DFT results

formula & space group & system & functional & remark & isotropic part of the zinc-67 hyperfine coupling [MHz] & b(⁶⁷Zn) (hyperfine convention A∥ = a + 2b) [MHz] \\
\hline
wurtzite ZnO & P63mc & Ag on Zn's site next to a vacancy of Zn, charge +1, spin 1, about C1 symmetry, nucleus: Zn with 4 O at 1.94 to 2.02 Å, 3.97 Å from the atom with the most spin & PBEsol on HSE06 geometries & the ground state is unsure; the isotropic part lacks core polarization & -7.60 & -1.14 \\
α-Al$_2$O$_3$ & R-3c, No. 167 & Zn substitutional on Al neighboring an Y substitutional on Al (Zn$_{Al}$–Y$_{Al}$), charge +2, spin 3/2, about C1 symmetry, nucleus: Zn with 4 O at 1.88 to 2.05 Å, part of the defect, 2.49 Å from the atom with the most spin & r²SCAN on HSE06 geometries & the ground state is unsure; the isotropic part lacks core polarization & -9.68 & -1.15 \\